Calculated properties

Compound & Space group & Case & Functional & Remark & γ_surf [J m⁻²] \\
\hline
(10-11) Ta4C3 surface & R3m & - & r2SCAN meta-GGA & - & 2.70 \\
(0001) SrAlGeF surface & P3m1 & - & r2SCAN meta-GGA & - & 0.50 \\
Sr3LuIrO6 & R-3c & (11-20) surface & r2SCAN meta-GGA & - & 0.99 \\
(0 0 1) Sr2PrSbO6 surface & P2_1/c & - & r2SCAN meta-GGA & - & 1.11 \\
(1 1 2) DyB2C2 surface & P4/mbm & - & DFT (PBEsol) & - & 2.00 \\
ScTiO & P-3m1 & (10-14) surface & r2SCAN meta-GGA & - & 1.63 \\
(0001) Ag3Al surface & R3 & - & r2SCAN meta-GGA & - & 1.07 \\
(1 1 0) orthorhombic magnesium silicon nitride surface & Pna2_1 & - & r2SCAN+rVV10 & may be polar & 2.61 \\
Ca2PdZn2 & Immm & (001) surface & r2SCAN meta-GGA & - & 0.63 \\
(10-11) epsilon-tantalum nitride surface & P-62m & - & r2SCAN meta-GGA & - & 2.58 \\
(1 0 0) sulvanite-type copper tantalum sulfide surface & - & - & r2SCAN meta-GGA & - & 0.49 \\
(0 1 0) ZrTiCo surface & Pnma & non-spin-polarized & r2SCAN meta-GGA & - & 2.06 \\
(1 1 0) AgMg2AlTe4 surface & I-42m & - & r2SCAN+rVV10 & - & 0.46 \\
(1 1 1) Sc2GeAs surface & Cmcm & - & r2SCAN meta-GGA & - & 0.87 \\
(1 0 0) antiperovskite Y3InC surface & - & - & r2SCAN meta-GGA & - & 1.25 \\
(0 1 0) CaMg2F6 surface & C2/m & - & r2SCAN meta-GGA & - & 0.69 \\
(2 0 3) Y4Pd3Ga16 surface & P4/mmm & - & DFT (PBEsol) & - & 1.12 \\
(1 0 0) foordite tin niobate surface & - & - & r2SCAN meta-GGA & - & 0.43 \\
(1 1 1) In5Bi3 surface & I4/mcm & - & r2SCAN+rVV10 & - & 0.50 \\
(11-20) Sr2Rh12Sn7 surface & P-6 & - & r2SCAN meta-GGA & - & 1.42 \\
Hf2Ni2Si3 & C2/m & (010) surface, no spin & r2SCAN meta-GGA & - & 1.76 \\
(10-11) TbMn6Ge6 surface & P6/mmm & - & r2SCAN meta-GGA & - & 1.35 \\
(1 0 4) Li2Cd5O5 surface & Amm2 & - & r2SCAN meta-GGA & - & 0.94 \\
(1 0 0) NaInTe2 surface & I4/mcm & - & r2SCAN+rVV10 & - & 0.26 \\